Relaxed structures from a DFT study of the reaction Ga-N-H* + TaCl5 → Ga-N-TaCl4* + HCl (next cycle's ligand exchange; following N-H* + GaMe3 → N-GaMe2* + CH4 and then N-GaMe2* + NH3 → N-GaMe(NH2)* + CH4 and then N-GaMe(NH2)* + NH3 → N-Ga(NH2)2* + CH4; the grafted Ga is bonded to one N and one NH2 of the surface) on β-Si3N4(0001) with 6.0 NH2 and 6.0 NH per nm²

They can include metastable forms, forms that only their symmetry keeps from distorting, and reference structures, such as a clean host or a free molecule. Many lattices were held, and may come from another functional. Learned potentials proposed many of the starting structures, and made any amorphous part.

A slab (5 Cl, 1 Ga, 48 H, 71 N, 45 Si and 1 Ta atoms), relaxed in r2SCAN+rVV10 with the first 60 atoms held:
171
Lattice="13.1581 0 0 -6.5791 11.3953 0 0 0 27.5" pbc="T T F"
H 10.907 0.976 6
H 6.859 1.361 6
H 1.971 1.461 6
H 4.328 4.775 6
H 0.28 5.159 6
H 8.55 5.26 6
H -2.251 8.573 6
H 6.859 8.958 6
H 1.971 9.058 6
H 4.546 1.866 6.36
H -0.657 2.727 6.36
H 9.268 3.005 6.359
H -2.033 5.664 6.36
H 5.922 6.525 6.36
H 2.69 6.803 6.359
H 4.546 9.463 6.36
H -0.657 10.323 6.36
H -3.89 10.602 6.359
N 8.772 0 7.197
Si 10.487 0.212 7.197
Si 7.731 1.378 7.197
Si 1.52 2.207 7.197
N -0.203 2.392 7.197
N 4.609 2.426 7.197
N 8.752 2.779 7.197
N 2.193 3.798 7.197
Si 3.908 4.011 7.197
Si 1.152 5.177 7.197
Si 8.099 6.006 7.197
N -1.97 6.225 7.197
N 6.376 6.19 7.197
N 2.173 6.577 7.197
N -4.386 7.597 7.197
Si -2.672 7.809 7.197
Si 7.731 8.975 7.197
Si 1.52 9.804 7.197
N -0.203 9.989 7.197
N 4.609 10.023 7.197
N -4.406 10.375 7.197
N 4.386 0 8.649
N 10.985 1.02 8.649
N 1.97 1.372 8.649
N 6.782 1.406 8.649
Si 5.059 1.591 8.649
Si -1.152 2.42 8.649
Si 9.251 3.586 8.649
N -2.193 3.798 8.649
N 4.406 4.818 8.649
N 0.203 5.205 8.649
N 8.549 5.171 8.649
Si -1.52 5.39 8.649
Si 5.427 6.218 8.649
Si 2.672 7.384 8.649
N 4.386 7.597 8.649
N -2.173 8.617 8.649
N 1.97 8.969 8.649
N 6.782 9.003 8.649
Si 5.059 9.188 8.649
Si -1.152 10.017 8.649
Si -3.908 11.183 8.649
N 8.772 -0.001 10.125
Si 10.493 0.202 10.097
Si 7.741 1.393 10.1
Si 1.505 2.206 10.101
N -0.218 2.395 10.092
N 4.618 2.411 10.093
N 8.756 2.799 10.096
N 2.191 3.797 10.126
Si 3.911 3.996 10.101
Si 1.155 5.185 10.102
Si 8.086 6.01 10.104
N -1.966 6.213 10.093
N 6.358 6.193 10.099
N 2.183 6.586 10.093
N -4.388 7.602 10.134
Si -2.666 7.799 10.105
Si 7.734 8.989 10.103
Si 1.508 9.806 10.092
N -0.216 9.976 10.098
N 4.612 10.008 10.1
N -4.397 10.387 10.092
N 10.979 1.02 11.538
N 1.96 1.37 11.55
Si 5.084 1.572 11.544
N 1.97 8.971 11.542
Si -3.895 11.199 11.546
N 6.8 1.415 11.552
Si -1.165 2.416 11.551
Si 9.241 3.612 11.559
N -2.197 3.804 11.648
N 4.402 4.797 11.56
N 0.208 5.224 11.551
N 8.531 5.188 11.562
Si -1.512 5.392 11.558
Si 5.412 6.199 11.557
Si 2.67 7.389 11.55
N -2.169 8.593 11.566
N 6.788 9.022 11.561
Si 5.063 9.204 11.579
Si -1.15 9.986 11.567
N -2.175 11.379 11.641
N 4.386 7.597 11.674
N -0.155 2.414 12.928
N 4.562 2.423 12.919
N 8.734 2.749 12.943
N 6.417 6.196 12.936
N -2.037 6.254 12.937
N 2.171 6.514 12.939
N -4.378 10.327 12.929
Si 10.491 0.244 13.005
Si 7.717 1.381 13.024
Si 1.538 2.2 13.015
Si 3.892 3.983 13.008
Si 1.128 5.147 13.019
Si 8.113 6.006 13.038
Si -2.695 7.826 13.035
Si 7.734 8.984 13.006
Si 1.571 9.84 12.975
N -0.129 9.988 12.954
N 4.554 10.063 12.956
N 8.781 0.025 13.167
N 2.188 3.794 13.154
N 8.747 7.607 13.198
H 4.151 1.794 13.611
H 9.497 2.702 13.621
H -0.479 3.106 13.608
H -2.428 5.617 13.633
H 2.939 6.417 13.601
H -3.61 10.255 13.6
H -0.463 10.683 13.627
H 5.969 6.657 13.718
N 10.91 1.172 14.393
N 6.722 1.269 14.424
N 2.117 1.392 14.421
N 0.116 5.049 14.406
N 8.658 5.193 14.449
H 1.901 7.993 14.391
N -2.266 8.735 14.434
N 2.194 8.973 14.395
N 6.735 9.19 14.448
N 4.368 4.773 14.469
H -0.538 5.808 14.548
Ga 4.333 9.088 14.549
H 1.897 0.418 14.567
H 11.868 1.437 14.564
H 6.034 1.988 14.593
H 8.368 4.237 14.6
H -1.289 8.925 14.604
H 6.652 10.193 14.606
H 5.359 4.763 14.68
H 4.246 6.529 15.137
H 10.396 1.002 15.245
H 7.186 0.994 15.281
H 2.09 1.921 15.282
H 3.853 4.475 15.293
H 0.631 4.882 15.264
H 8.655 5.725 15.31
H -2.736 8.464 15.288
H 7.152 8.804 15.297
H 1.835 9.368 15.271
N 4.613 7.426 15.471
H 5.608 7.285 15.619
N 4.306 9.874 16.356
H 5.22 10.22 16.635
H 3.612 10.583 16.565
Cl 2.054 6.646 16.687
Ta 3.886 7.988 17.519
Cl 6.362 8.438 17.682
Cl 1.919 9.468 17.748
Cl 4.717 5.752 17.927
Cl 3.973 8.248 19.803

A slab (5 Cl, 1 Ga, 48 H, 71 N, 45 Si and 1 Ta atoms), relaxed in r2SCAN+rVV10 with the first 60 atoms held:
171
Lattice="13.1581 0 0 -6.5791 11.3953 0 0 0 27.5" pbc="T T F"
H 10.907 0.976 6
H 6.859 1.361 6
H 1.971 1.461 6
H 4.328 4.775 6
H 0.28 5.159 6
H 8.55 5.26 6
H -2.251 8.573 6
H 6.859 8.958 6
H 1.971 9.058 6
H 4.546 1.866 6.36
H -0.657 2.727 6.36
H 9.268 3.005 6.359
H -2.033 5.664 6.36
H 5.922 6.525 6.36
H 2.69 6.803 6.359
H 4.546 9.463 6.36
H -0.657 10.323 6.36
H -3.89 10.602 6.359
N 8.772 0 7.197
Si 10.487 0.212 7.197
Si 7.731 1.378 7.197
Si 1.52 2.207 7.197
N -0.203 2.392 7.197
N 4.609 2.426 7.197
N 8.752 2.779 7.197
N 2.193 3.798 7.197
Si 3.908 4.011 7.197
Si 1.152 5.177 7.197
Si 8.099 6.006 7.197
N -1.97 6.225 7.197
N 6.376 6.19 7.197
N 2.173 6.577 7.197
N -4.386 7.597 7.197
Si -2.672 7.809 7.197
Si 7.731 8.975 7.197
Si 1.52 9.804 7.197
N -0.203 9.989 7.197
N 4.609 10.023 7.197
N -4.406 10.375 7.197
N 4.386 0 8.649
N 10.985 1.02 8.649
N 1.97 1.372 8.649
N 6.782 1.406 8.649
Si 5.059 1.591 8.649
Si -1.152 2.42 8.649
Si 9.251 3.586 8.649
N -2.193 3.798 8.649
N 4.406 4.818 8.649
N 0.203 5.205 8.649
N 8.549 5.171 8.649
Si -1.52 5.39 8.649
Si 5.427 6.218 8.649
Si 2.672 7.384 8.649
N 4.386 7.597 8.649
N -2.173 8.617 8.649
N 1.97 8.969 8.649
N 6.782 9.003 8.649
Si 5.059 9.188 8.649
Si -1.152 10.017 8.649
Si -3.908 11.183 8.649
Si 10.499 0.194 10.105
Si 7.744 1.392 10.099
Si 1.503 2.207 10.102
N -0.221 2.391 10.096
N 4.62 2.418 10.088
N 8.765 2.793 10.092
N 2.192 3.797 10.127
Si 3.912 3.997 10.098
Si 1.157 5.184 10.101
Si 8.089 6.01 10.102
N -1.965 6.21 10.093
N 6.36 6.193 10.095
N 2.186 6.584 10.091
N -4.392 7.604 10.132
Si -2.667 7.797 10.104
Si 7.729 8.993 10.11
Si 1.507 9.81 10.084
N -0.215 9.985 10.089
N 4.62 9.999 10.123
N -4.405 10.393 10.091
N 2.198 11.394 10.12
N 6.806 1.423 11.545
Si 5.093 1.583 11.54
Si 2.672 7.391 11.544
N 1.955 8.966 11.532
Si -1.169 10.003 11.544
Si -3.895 11.213 11.537
N 4.398 0.003 11.612
N 10.997 0.991 11.56
N 1.951 1.379 11.553
Si -1.163 2.402 11.562
Si 9.247 3.603 11.555
N -2.191 3.794 11.646
N 4.403 4.804 11.556
N 0.215 5.22 11.554
N 8.541 5.181 11.551
Si -1.507 5.382 11.555
Si 5.42 6.202 11.553
N -2.161 8.593 11.556
N 6.796 9.031 11.587
Si 5.068 9.2 11.624
N 4.389 7.594 11.683
N -0.157 2.411 12.942
N 4.559 2.435 12.911
N 8.74 2.741 12.932
N -2.009 6.248 12.938
N 6.438 6.199 12.925
N 2.182 6.51 12.934
Si 1.513 9.851 12.939
N -0.17 10.022 12.929
N -4.346 10.332 12.916
Si 10.483 0.226 13.031
Si 7.71 1.381 13.033
Si 1.538 2.198 13.026
Si 3.893 3.991 12.999
Si 1.133 5.148 13.021
Si 8.137 6.005 13.023
Si -2.659 7.825 13.033
Si 7.782 8.984 13.011
N 4.551 10.026 13.046
N 8.771 0.008 13.141
N 2.191 3.795 13.175
N -4.371 7.597 13.176
H 4.192 1.801 13.62
H 9.482 2.714 13.632
H -0.498 3.081 13.633
H -2.413 5.616 13.631
H 2.959 6.41 13.585
H -3.585 10.285 13.595
H -0.493 10.712 13.613
H 6.049 6.787 13.651
H 1.71 7.958 14.291
N 10.861 1.137 14.438
N 6.731 1.292 14.414
N 2.112 1.38 14.427
N 0.146 5.091 14.429
N 8.678 5.185 14.434
N -2.237 8.729 14.431
N 2.005 8.935 14.369
N 4.399 4.806 14.456
N 6.894 9.079 14.503
H 1.858 0.414 14.575
H 6.063 2.01 14.637
H 8.369 4.239 14.607
H 5.408 4.801 14.581
H -0.52 5.839 14.567
H -1.278 8.993 14.612
Ga 3.959 9.11 14.604
H 6.469 9.992 14.639
H 11.807 1.402 14.668
H 4.419 6.557 15.091
H 7.05 0.766 15.232
H 10.263 1.02 15.245
H 1.551 9.382 15.209
H 2.091 1.907 15.29
H 3.967 4.395 15.279
H 0.651 4.899 15.286
H 8.713 5.731 15.285
H 5.68 7.642 15.269
H -2.703 8.468 15.29
H 7.505 8.904 15.296
N 4.676 7.502 15.426
N 3.924 9.803 16.457
H 2.967 10.182 16.667
H 4.591 10.526 16.711
Cl 0.929 10.589 16.735
Cl 2.151 7.167 17.01
Ta 4.281 7.931 17.535
Cl 6.479 8.753 17.737
Cl 5.043 5.808 18.073
Cl 3.579 8.854 19.505

A slab (5 Cl, 1 Ga, 48 H, 71 N, 45 Si and 1 Ta atoms), relaxed in r2SCAN+rVV10 with the first 60 atoms held:
171
Lattice="13.1581 0 0 -6.5791 11.3953 0 0 0 27.5" pbc="T T F"
H 10.907 0.976 6
H 6.859 1.361 6
H 1.971 1.461 6
H 4.328 4.775 6
H 0.28 5.159 6
H 8.55 5.26 6
H -2.251 8.573 6
H 6.859 8.958 6
H 1.971 9.058 6
H 4.546 1.866 6.36
H -0.657 2.727 6.36
H 9.268 3.005 6.359
H -2.033 5.664 6.36
H 5.922 6.525 6.36
H 2.69 6.803 6.359
H 4.546 9.463 6.36
H -0.657 10.323 6.36
H -3.89 10.602 6.359
N 8.772 0 7.197
Si 10.487 0.212 7.197
Si 7.731 1.378 7.197
Si 1.52 2.207 7.197
N -0.203 2.392 7.197
N 4.609 2.426 7.197
N 8.752 2.779 7.197
N 2.193 3.798 7.197
Si 3.908 4.011 7.197
Si 1.152 5.177 7.197
Si 8.099 6.006 7.197
N -1.97 6.225 7.197
N 6.376 6.19 7.197
N 2.173 6.577 7.197
N -4.386 7.597 7.197
Si -2.672 7.809 7.197
Si 7.731 8.975 7.197
Si 1.52 9.804 7.197
N -0.203 9.989 7.197
N 4.609 10.023 7.197
N -4.406 10.375 7.197
N 4.386 0 8.649
N 10.985 1.02 8.649
N 1.97 1.372 8.649
N 6.782 1.406 8.649
Si 5.059 1.591 8.649
Si -1.152 2.42 8.649
Si 9.251 3.586 8.649
N -2.193 3.798 8.649
N 4.406 4.818 8.649
N 0.203 5.205 8.649
N 8.549 5.171 8.649
Si -1.52 5.39 8.649
Si 5.427 6.218 8.649
Si 2.672 7.384 8.649
N 4.386 7.597 8.649
N -2.173 8.617 8.649
N 1.97 8.969 8.649
N 6.782 9.003 8.649
Si 5.059 9.188 8.649
Si -1.152 10.017 8.649
Si -3.908 11.183 8.649
N 8.769 0 10.12
Si 10.49 0.204 10.1
Si 7.74 1.394 10.1
Si 1.507 2.208 10.099
N -0.217 2.396 10.095
N 4.618 2.41 10.092
N 8.757 2.8 10.097
N 2.192 3.8 10.119
Si 3.911 3.994 10.096
Si 1.155 5.186 10.102
Si 8.09 6.01 10.103
N -1.966 6.212 10.094
N 6.362 6.193 10.095
N 2.185 6.586 10.091
N -4.387 7.601 10.132
Si -2.665 7.799 10.105
Si 7.734 8.988 10.105
Si 1.506 9.808 10.089
N -0.218 9.977 10.099
N 4.612 10.009 10.102
N -4.401 10.388 10.096
N 10.97 1.021 11.54
N 1.976 1.383 11.539
N 6.797 1.417 11.55
Si 5.078 1.569 11.546
Si 5.416 6.203 11.548
Si 2.675 7.391 11.544
N 1.978 8.972 11.534
Si -1.159 2.407 11.56
Si 9.248 3.61 11.561
N 4.409 4.801 11.55
N 0.211 5.23 11.553
N 8.532 5.186 11.562
Si -1.509 5.392 11.562
N -2.174 8.596 11.565
N 6.784 9.008 11.56
Si 5.063 9.21 11.583
Si -1.152 9.986 11.571
Si -3.908 11.201 11.556
N -2.19 3.802 11.654
N 4.391 7.599 11.677
N -2.182 11.376 11.651
N -0.142 2.366 12.929
N 4.567 2.426 12.922
N 8.737 2.751 12.947
N 6.419 6.194 12.935
N -2.031 6.266 12.936
N 2.184 6.514 12.935
N -4.433 10.347 12.94
Si 10.502 0.247 13.019
Si 7.719 1.381 13.016
Si 1.551 2.194 13.015
Si 3.892 3.984 12.987
Si 1.132 5.146 13.018
Si 8.121 6.011 13.032
Si -2.699 7.836 13.036
Si 7.713 8.987 13.013
Si 1.587 9.844 12.965
N -0.118 9.983 12.952
N 4.573 10.067 12.971
N 2.192 3.799 13.134
N 8.784 0.029 13.155
N 8.743 7.614 13.195
H 2.988 6.369 13.544
H 4.11 1.797 13.592
H 9.502 2.708 13.622
H -0.451 10.679 13.624
H -0.549 2.884 13.705
H -2.38 5.628 13.651
H 5.993 6.739 13.674
H -3.722 10.371 13.671
H 1.963 7.979 14.305
N 10.891 1.161 14.425
N 6.72 1.265 14.416
N 2.214 1.426 14.404
N 0.155 5.095 14.426
N -2.263 8.74 14.429
N 2.235 8.965 14.369
N 4.356 4.795 14.451
N 8.652 5.201 14.451
N 6.703 9.082 14.484
H 6.002 1.961 14.557
H 8.372 4.248 14.623
H 5.361 4.85 14.586
H -0.475 5.858 14.623
H -1.291 8.948 14.6
Ga 4.44 9.121 14.6
H 1.755 0.583 14.732
H 11.832 1.134 14.815
H 6.794 10.032 14.894
H 10.231 1.047 15.183
H 2.212 2.053 15.203
H 7.124 8.495 15.205
H 1.837 9.32 15.236
H 7.193 1.038 15.281
H 3.941 4.344 15.261
H 0.588 4.736 15.266
H 8.727 5.746 15.299
H 3.925 6.637 15.323
H -2.765 8.543 15.284
H 5.459 6.996 15.546
N 4.534 7.414 15.588
N 4.342 9.899 16.428
Cl 0.206 0.238 16.511
H 3.549 10.512 16.601
H 5.203 10.509 16.585
Cl 1.984 8.115 17.39
Ta 4.319 8.153 17.675
Cl 6.644 8.209 17.681
Cl 4.269 5.908 18.286
Cl 4.181 9.326 19.635

A slab (5 Cl, 1 Ga, 48 H, 71 N, 45 Si and 1 Ta atoms), relaxed in r2SCAN+rVV10 with the first 60 atoms held:
171
Lattice="13.1581 0 0 -6.5791 11.3953 0 0 0 27.5" pbc="T T F"
H 10.907 0.976 6
H 6.859 1.361 6
H 1.971 1.461 6
H 4.328 4.775 6
H 0.28 5.159 6
H 8.55 5.26 6
H -2.251 8.573 6
H 6.859 8.958 6
H 1.971 9.058 6
H 4.546 1.866 6.36
H -0.657 2.727 6.36
H 9.268 3.005 6.359
H -2.033 5.664 6.36
H 5.922 6.525 6.36
H 2.69 6.803 6.359
H 4.546 9.463 6.36
H -0.657 10.323 6.36
H -3.89 10.602 6.359
N 8.772 0 7.197
Si 10.487 0.212 7.197
Si 7.731 1.378 7.197
Si 1.52 2.207 7.197
N -0.203 2.392 7.197
N 4.609 2.426 7.197
N 8.752 2.779 7.197
N 2.193 3.798 7.197
Si 3.908 4.011 7.197
Si 1.152 5.177 7.197
Si 8.099 6.006 7.197
N -1.97 6.225 7.197
N 6.376 6.19 7.197
N 2.173 6.577 7.197
N -4.386 7.597 7.197
Si -2.672 7.809 7.197
Si 7.731 8.975 7.197
Si 1.52 9.804 7.197
N -0.203 9.989 7.197
N 4.609 10.023 7.197
N -4.406 10.375 7.197
N 4.386 0 8.649
N 10.985 1.02 8.649
N 1.97 1.372 8.649
N 6.782 1.406 8.649
Si 5.059 1.591 8.649
Si -1.152 2.42 8.649
Si 9.251 3.586 8.649
N -2.193 3.798 8.649
N 4.406 4.818 8.649
N 0.203 5.205 8.649
N 8.549 5.171 8.649
Si -1.52 5.39 8.649
Si 5.427 6.218 8.649
Si 2.672 7.384 8.649
N 4.386 7.597 8.649
N -2.173 8.617 8.649
N 1.97 8.969 8.649
N 6.782 9.003 8.649
Si 5.059 9.188 8.649
Si -1.152 10.017 8.649
Si -3.908 11.183 8.649
N 8.771 0 10.122
Si 10.492 0.202 10.098
Si 7.741 1.393 10.1
Si 1.505 2.207 10.101
N -0.218 2.398 10.093
N 4.617 2.41 10.092
N 8.757 2.799 10.097
N 2.192 3.798 10.126
Si 3.912 3.995 10.1
Si 1.156 5.186 10.103
Si 8.087 6.009 10.104
N -1.964 6.213 10.094
N 6.36 6.191 10.097
N 2.184 6.586 10.091
N -4.387 7.6 10.132
Si -2.665 7.798 10.104
Si 7.734 8.988 10.103
Si 1.507 9.807 10.091
N -0.217 9.978 10.097
N 4.614 10.009 10.101
N -4.399 10.387 10.094
N 10.977 1.022 11.538
N 1.96 1.374 11.548
Si 5.081 1.569 11.544
Si 2.675 7.393 11.545
N 1.969 8.97 11.539
N 6.799 1.416 11.551
Si -1.164 2.415 11.554
Si 9.243 3.61 11.56
N 4.408 4.796 11.559
N 0.213 5.228 11.557
N 8.529 5.186 11.562
Si -1.509 5.392 11.561
Si 5.414 6.201 11.552
N -2.17 8.593 11.564
N 6.789 9.015 11.56
Si 5.066 9.207 11.582
Si -1.153 9.987 11.566
Si -3.903 11.199 11.55
N -2.181 11.378 11.642
N -2.195 3.805 11.651
N 4.391 7.598 11.667
N -0.155 2.404 12.932
N 4.563 2.419 12.92
N 8.738 2.748 12.944
N 6.416 6.2 12.938
N -2.029 6.256 12.941
N 2.191 6.512 12.934
N -0.13 9.992 12.95
N -4.399 10.335 12.935
Si 10.495 0.241 13.006
Si 7.72 1.379 13.019
Si 1.539 2.199 13.017
Si 3.896 3.98 13.002
Si 1.14 5.151 13.02
Si 8.114 6.008 13.034
Si -2.694 7.828 13.034
Si 7.73 8.982 13.008
Si 1.571 9.84 12.972
N 4.566 10.065 12.962
N 8.782 0.024 13.157
N 2.191 3.793 13.154
N 8.75 7.606 13.191
H 4.139 1.79 13.606
H 9.5 2.696 13.622
H -0.504 3.05 13.64
H -2.42 5.62 13.637
H 2.986 6.393 13.561
H -3.647 10.292 13.625
H -0.464 10.685 13.624
H 5.984 6.733 13.684
N 10.893 1.165 14.408
N 6.728 1.266 14.423
N 2.139 1.404 14.42
N 0.157 5.095 14.431
N 8.659 5.197 14.448
H 1.902 7.985 14.355
N -2.267 8.737 14.43
N 2.194 8.964 14.376
N 4.362 4.779 14.463
N 6.732 9.119 14.46
H 1.842 0.463 14.628
H 11.862 1.333 14.639
H 6.037 1.985 14.588
H 8.372 4.243 14.61
H 5.361 4.859 14.615
H -0.508 5.844 14.572
H -1.292 8.937 14.601
Ga 4.362 9.126 14.585
H 6.693 10.1 14.739
H 10.354 0.939 15.233
H 7.213 1.02 15.277
H 2.117 1.964 15.263
H 3.933 4.375 15.29
H 0.655 4.893 15.29
H 8.671 5.739 15.303
H 3.996 6.602 15.294
H -2.745 8.481 15.284
H 7.147 8.64 15.261
H 1.873 9.356 15.261
N 4.535 7.436 15.523
H 5.494 7.101 15.552
N 4.304 9.809 16.374
H 4.416 10.766 16.692
Cl 0.535 0.117 17.144
H 6.971 10.231 17.444
Cl 1.919 7.948 17.453
Ta 4.247 8.291 17.577
Cl 6.726 8.201 17.691
Cl 4.418 5.962 18.144
Cl 4.224 9.48 19.538

A slab (5 Cl, 1 Ga, 48 H, 71 N, 45 Si and 1 Ta atoms), relaxed in r2SCAN+rVV10 with the first 60 atoms held:
171
Lattice="13.1581 0 0 -6.5791 11.3953 0 0 0 27.5" pbc="T T F"
H 10.907 0.976 6
H 6.859 1.361 6
H 1.971 1.461 6
H 4.328 4.775 6
H 0.28 5.159 6
H 8.55 5.26 6
H -2.251 8.573 6
H 6.859 8.958 6
H 1.971 9.058 6
H 4.546 1.866 6.36
H -0.657 2.727 6.36
H 9.268 3.005 6.359
H -2.033 5.664 6.36
H 5.922 6.525 6.36
H 2.69 6.803 6.359
H 4.546 9.463 6.36
H -0.657 10.323 6.36
H -3.89 10.602 6.359
N 8.772 0 7.197
Si 10.487 0.212 7.197
Si 7.731 1.378 7.197
Si 1.52 2.207 7.197
N -0.203 2.392 7.197
N 4.609 2.426 7.197
N 8.752 2.779 7.197
N 2.193 3.798 7.197
Si 3.908 4.011 7.197
Si 1.152 5.177 7.197
Si 8.099 6.006 7.197
N -1.97 6.225 7.197
N 6.376 6.19 7.197
N 2.173 6.577 7.197
N -4.386 7.597 7.197
Si -2.672 7.809 7.197
Si 7.731 8.975 7.197
Si 1.52 9.804 7.197
N -0.203 9.989 7.197
N 4.609 10.023 7.197
N -4.406 10.375 7.197
N 4.386 0 8.649
N 10.985 1.02 8.649
N 1.97 1.372 8.649
N 6.782 1.406 8.649
Si 5.059 1.591 8.649
Si -1.152 2.42 8.649
Si 9.251 3.586 8.649
N -2.193 3.798 8.649
N 4.406 4.818 8.649
N 0.203 5.205 8.649
N 8.549 5.171 8.649
Si -1.52 5.39 8.649
Si 5.427 6.218 8.649
Si 2.672 7.384 8.649
N 4.386 7.597 8.649
N -2.173 8.617 8.649
N 1.97 8.969 8.649
N 6.782 9.003 8.649
Si 5.059 9.188 8.649
Si -1.152 10.017 8.649
Si -3.908 11.183 8.649
Si 10.502 0.192 10.103
Si 7.745 1.389 10.095
Si 1.503 2.209 10.099
N -0.222 2.394 10.095
N 4.619 2.418 10.086
N 8.763 2.791 10.092
N 2.192 3.799 10.125
Si 3.912 4 10.099
Si 1.157 5.186 10.1
Si 8.085 6.015 10.099
N -1.965 6.211 10.093
N 6.356 6.193 10.102
N 2.182 6.589 10.096
N -4.392 7.605 10.122
Si -2.67 7.797 10.101
Si 7.726 8.992 10.117
Si 1.509 9.807 10.088
N -0.212 9.982 10.091
N 4.619 9.998 10.12
N -4.402 10.39 10.087
N 2.198 11.393 10.126
N 1.953 1.377 11.548
N 6.802 1.421 11.542
Si 5.085 1.573 11.529
Si 9.243 3.615 11.544
N 8.541 5.188 11.546
N 1.955 8.972 11.547
Si -1.165 9.991 11.547
Si -3.895 11.208 11.531
N 10.991 0.997 11.557
Si -1.167 2.407 11.557
N 4.402 4.8 11.562
N 0.215 5.223 11.554
Si -1.508 5.389 11.557
Si 5.42 6.204 11.569
Si 2.674 7.395 11.551
N -2.157 8.587 11.553
N 6.8 9.033 11.593
Si 5.076 9.203 11.624
N -2.176 11.388 11.606
N -2.195 3.8 11.651
N 4.387 7.597 11.679
N -0.161 2.425 12.94
N 4.547 2.411 12.903
N 8.722 2.756 12.925
N 6.425 6.191 12.947
N -2.002 6.254 12.944
N 2.17 6.528 12.949
N -0.164 10.011 12.941
N -4.348 10.344 12.909
Si 10.481 0.221 13.026
Si 7.707 1.388 13.016
Si 1.535 2.196 13.017
Si 3.891 3.973 12.996
Si 1.137 5.152 13.017
Si 8.12 6.014 13.014
Si -2.677 7.823 13.026
Si 7.783 8.998 13.046
Si 1.524 9.859 12.954
N 4.528 10.026 13.03
N -4.379 7.593 13.139
N 8.765 0.025 13.163
N 2.186 3.793 13.164
H 4.139 1.778 13.592
H -0.46 3.157 13.59
H -2.416 5.623 13.632
H 2.944 6.429 13.604
H -3.606 10.322 13.607
H -0.505 10.701 13.614
H 9.415 2.843 13.658
H 6.013 6.678 13.749
N 6.705 1.303 14.404
N 2.105 1.377 14.422
N 0.144 5.075 14.424
N 8.677 5.2 14.437
H 1.747 8.006 14.396
N -2.27 8.722 14.432
N 2.045 8.984 14.42
N 10.923 1.065 14.471
H 11.801 1.565 14.492
N 4.373 4.743 14.465
H 1.835 0.414 14.567
H 6.01 2.02 14.551
H 8.268 4.299 14.647
H 5.37 4.8 14.637
H -0.526 5.818 14.572
Ga 4.061 9.053 14.614
N 7.073 9.206 14.586
H -1.31 8.917 14.671
H 6.553 10.072 14.658
H 4.405 6.576 14.898
H 10.213 1.509 15.038
H 6.53 8.437 14.981
N 4.814 7.457 15.21
H -2.849 8.568 15.246
H 7.148 1.013 15.266
H 2.039 1.907 15.282
H 3.895 4.382 15.282
H 0.631 4.847 15.281
H 8.665 5.792 15.26
H 1.658 9.426 15.258
H 4.393 11.113 15.849
H 4.739 7.444 16.225
N 4.408 10.15 16.225
H 5.39 9.966 16.432
Cl 1.703 11.242 17.015
Cl 2.299 8.061 17.519
Ta 3.411 10.047 18.173
Cl 11.111 0.652 18.609
Cl 5.239 8.765 18.813
Cl 2.352 10.105 20.215
